Calculated properties

α-aluminium oxide in R-3c, no. 167, Fe_Al center, charge -2, spin 3/2, about C3 symmetry, nucleus: Al with 6 O at 1.83 to 1.99 Å, 3.38 Å from the atom with the most spin, mean of 3 alike | r2SCAN on HSE06 geometries | ²⁷Al quadrupolar coupling constant -6.95 MHz | Voronoi atomic spin population ρ 0.001 electrons
Hf0.5Zr0.5O2:Y (6.25 cat%) in the monoclinic P21/c phase with compensating V_O on 1.56% of sites, lattice-matched to the polar phase's (001) plane under +1% biaxial strain, own minimum-energy orientation, cation disorder from a single Hf15Zr15Y2O63 SQS | r2SCAN+rVV10 | effective coordination number around O 3.4 | average bond distance of O to its bonded neighbors 2.143 Å
HfSiO4 in I41/amd, vacancy of Si, net spin 1 μB at charge -3 and 0 μB at charge -4, in a metastable form at charge -4 | HSE06 hybrid DFT (remark: one charge is never the lowest (negative U)) | configuration coordinate displacement ΔQ for the -3/-4 transition 4.64 amu^½ Å | maximum atomic displacement between charge states -3 and -4 0.28 Å
gaseous BMe(AsH3)⁺, doublet, cation of: (arsine)(methyl)boron | ωB97X-D3(BJ) | Hirshfeld charge of the boron atom 0.21 e | net Hirshfeld charge on the Me ligand 0.11 e | Hirshfeld charge on the arsine ligand 0.68 e | B Hirshfeld spin population 0.70 | integrated Hirshfeld spin density on the methyl group 0.10 | Hirshfeld spin population on the arsine ligand 0.19